DFT results

Calculations on cubic (SF$_3$)(BF$_4$) (P2$_1$3) (element: S) with the Bethe-Salpeter equation for an X-ray absorption spectrum (on r2SCAN's bands) yield a σ$_{abs}$ at the first S K-edge XAS peak (BSE) of 1.49 Mb. With the Bethe-Salpeter equation for an X-ray absorption spectrum (on r2SCAN's bands), we obtain for SOF2 (Pmn21) a σ$_{abs}$ at the first S K-edge XAS peak (BSE) of 0.73 Mb. With the Bethe-Salpeter equation for an X-ray absorption spectrum (on r2SCAN's bands), we obtain for orthorhombic ZnBe$_2$S$_3$ (Fdd2) (remark: at one of S's 3 sites) a σ$_{abs}$ at the first S K-edge XAS peak (BSE) of 0.26 Mb. With the Bethe-Salpeter equation for an X-ray absorption spectrum (on r2SCAN's bands), we obtain for rhombohedral SiSF$_8$ (R3) a σ$_{abs}$ at the first S K-edge XAS peak (BSE) of 1.45 Mb. Calculations on 2H-MoS$_2$ (P6$_3$/mmc) with the Bethe-Salpeter equation for an X-ray absorption spectrum (on r2SCAN's bands) yield a σ$_{abs}$ at the first S K-edge XAS peak (BSE) of 0.44 Mb. Calculations on (SOF3)(BF4) (P3m1) with the Bethe-Salpeter equation for an X-ray absorption spectrum (on r2SCAN's bands) yield a σ$_{abs}$ at the first S K-edge XAS peak (BSE) of 1.33 Mb. Calculations on rhombohedral S (R$\bar{3}$) with the Bethe-Salpeter equation for an X-ray absorption spectrum (on r2SCAN's bands) yield a σ$_{abs}$ at the first S K-edge XAS peak (BSE) of 0.65 Mb.